DFT results

cyclo[CH(SiCl₃)CHCHCHCH]/MoSi₂(101̄1) (hexagonal, Si termination)
functional: detailed balance with unit sticking on optB88-vdW//rev-vdW-DF2
remark: the same calculation in rev-vdW-DF2 missed its lab check on binding energies
log10(k_des/s⁻¹) at 200 °C: 4.0
log10(k_des/s⁻¹) at 300 °C: 6.6
log10(k_des/s⁻¹) at 400 °C: 8.3

N₂O adsorbed on the Ru(0001) surface
functional: detailed balance with unit sticking on r2SCAN+rVV10//rev-vdW-DF2
remark: the same calculation in rev-vdW-DF2 missed its lab check on binding energies; some starts fell apart, so it may be short-lived
log10(k_des/s⁻¹) at 200 °C: 1.0
log10(k_des/s⁻¹) at 300 °C: 3.7
log10(k_des/s⁻¹) at 400 °C: 5.6

MoCl₅ adsorbed on the Mo(111) surface
functional: detailed balance with unit sticking on optB88-vdW//rev-vdW-DF2
remark: the same calculation in rev-vdW-DF2 missed its lab check on binding energies; some starts fell apart, so it may be short-lived
log10(k_des/s⁻¹) at 200 °C: -53.8
log10(k_des/s⁻¹) at 300 °C: -41.3
log10(k_des/s⁻¹) at 400 °C: -32.5

Al(CH3)2Cl adsorbed on Cu(111)
functional: detailed balance with unit sticking on r2SCAN+rVV10//rev-vdW-DF2
remark: the same calculation in rev-vdW-DF2 missed its lab check on binding energies
log10(k_des/s⁻¹) at 200 °C: 3.1
log10(k_des/s⁻¹) at 300 °C: 5.5
log10(k_des/s⁻¹) at 400 °C: 7.1

BH₂OH adsorbed on the W(110) surface
functional: detailed balance with unit sticking on r2SCAN+rVV10//rev-vdW-DF2
remark: the same calculation in rev-vdW-DF2 missed its lab check on binding energies
log10(k_des/s⁻¹) at 200 °C: -10.8
log10(k_des/s⁻¹) at 300 °C: -5.8
log10(k_des/s⁻¹) at 400 °C: -2.4

atomic Zn adsorbed on Ir(111)
functional: detailed balance with unit sticking on rev-vdW-DF2
remark: this method missed its lab check on binding energies
log10(k_des/s⁻¹) at 200 °C: -4.1
log10(k_des/s⁻¹) at 300 °C: -1.0
log10(k_des/s⁻¹) at 400 °C: 1.2

AlF adsorbed on the Rh(211) surface
functional: detailed balance with unit sticking on r2SCAN+rVV10//rev-vdW-DF2
remark: the same calculation in rev-vdW-DF2 missed its lab check on binding energies; the slab's lower magnetic state isn't used
log10(k_des/s⁻¹) at 200 °C: -31.1
log10(k_des/s⁻¹) at 300 °C: -23.0
log10(k_des/s⁻¹) at 400 °C: -17.3

AlF3 adsorbed on Al-terminated Al3Ti(110)
functional: detailed balance with unit sticking on r2SCAN+rVV10//rev-vdW-DF2
remark: the same calculation in rev-vdW-DF2 missed its lab check on binding energies
log10(k_des/s⁻¹) at 200 °C: -8.3
log10(k_des/s⁻¹) at 300 °C: -4.0
log10(k_des/s⁻¹) at 400 °C: -1.0

C2H6 adsorbed on Si-terminated ZrSi2(021) (axes c < a < b)
functional: detailed balance with unit sticking on optB88-vdW//rev-vdW-DF2
remark: the same calculation in rev-vdW-DF2 missed its lab check on binding energies
log10(k_des/s⁻¹) at 200 °C: 11.4
log10(k_des/s⁻¹) at 300 °C: 11.7
log10(k_des/s⁻¹) at 400 °C: 11.9

CH₂CHNH₂ on a NiSi(010) surface terminated by both Ni and Si atoms (indexed with b < a < c)
functional: detailed balance with unit sticking on rev-vdW-DF2
remark: this method missed its lab check on binding energies
log10(k_des/s⁻¹) at 200 °C: -5.6
log10(k_des/s⁻¹) at 300 °C: -1.3
log10(k_des/s⁻¹) at 400 °C: 1.7

adsorbed RhCl(PF₃)₂ on Al/Rh-terminated RhAl(110)
functional: detailed balance with unit sticking on RPBE//rev-vdW-DF2
remark: the same calculation in rev-vdW-DF2 missed its lab check on binding energies; some starts fell apart, so it may be short-lived
log10(k_des/s⁻¹) at 200 °C: 1.8
log10(k_des/s⁻¹) at 300 °C: 4.5
log10(k_des/s⁻¹) at 400 °C: 6.4

SiBr₂ on Si-terminated C54-TiSi₂(111)
functional: detailed balance with unit sticking on r2SCAN+rVV10//rev-vdW-DF2
remark: the same calculation in rev-vdW-DF2 missed its lab check on binding energies; some starts fell apart, so it may be short-lived
log10(k_des/s⁻¹) at 200 °C: -6.3
log10(k_des/s⁻¹) at 300 °C: -2.3
log10(k_des/s⁻¹) at 400 °C: 0.5

HCN(ads) on the mixed Sc–Si termination of ScSi(010) (unit cell edges c < a < b)
functional: detailed balance with unit sticking on RPBE//rev-vdW-DF2
remark: the same calculation in rev-vdW-DF2 missed its lab check on binding energies
log10(k_des/s⁻¹) at 200 °C: 3.1
log10(k_des/s⁻¹) at 300 °C: 5.4
log10(k_des/s⁻¹) at 400 °C: 7.0

adsorbed AlH₂(CH₃) on Al/Co-terminated CoAl(110)
functional: detailed balance with unit sticking on RPBE//rev-vdW-DF2
remark: the same calculation in rev-vdW-DF2 missed its lab check on binding energies
log10(k_des/s⁻¹) at 200 °C: -16.1
log10(k_des/s⁻¹) at 300 °C: -10.5
log10(k_des/s⁻¹) at 400 °C: -6.6

CH4 adsorbed on Si-terminated NbSi2(10-12)
functional: detailed balance with unit sticking on optB88-vdW//rev-vdW-DF2
remark: the same calculation in rev-vdW-DF2 missed its lab check on binding energies
log10(k_des/s⁻¹) at 200 °C: 11.0
log10(k_des/s⁻¹) at 300 °C: 11.1
log10(k_des/s⁻¹) at 400 °C: 11.2

C₂H₂ adsorbed on the Ni(111) surface
functional: detailed balance with unit sticking on r2SCAN+rVV10//rev-vdW-DF2
remark: the same calculation in rev-vdW-DF2 missed its lab check on binding energies
log10(k_des/s⁻¹) at 200 °C: -14.6
log10(k_des/s⁻¹) at 300 °C: -9.1
log10(k_des/s⁻¹) at 400 °C: -5.3